Computed values

With PBE+D3, we obtain for H$_5$N$_3$O$_{12}$S$_7$ in No. 1 a crystallographic density D$_x$ of 2.04 g/cm³.